Simulation summary

Mo(110) (clean surface), C atom (in C4H9S; bonded to 2 H and 2 C; the higher in binding energy of 2 such) of reacted BuSH (split into C4H9S (on Mo) and H (on Mo)), coverage 0.89 per nm²
functional: PBEsol ΔSCF on r2SCAN+rVV10 geometries
remark: not checked against measurements; other products may be lower
core-level C 1s binding-energy shift (relative to C bonded to 2 H and 2 C in gaseous BuSH, 1.52 and 1.53 Å from its heavy neighbours, after adding the adsorbate-free surface's work function): -0.96 eV

α-cristobalite SiO2(101) with 4.9 single silanols per nm², C atom (in C4H10AlO4; bonded to 3 H and C; one of 2 alike) of the adsorbed product of the step O-AlMe(OiPr)* + O3 → O-Al(OiPr)(CH2-OOOH)* (earlier: AlMe2(OiPr) monomer binds at O-H and loses Me as CH4), coverage 0.61 per nm²
functional: PBEsol ΔSCF on r2SCAN+rVV10 geometries
remark: not checked against measurements; the product may have lower forms
C 1s core-level shift with respect to C bound to 3 H and one C in gas-phase dimethylaluminum isopropoxide (DMAI): -0.38 eV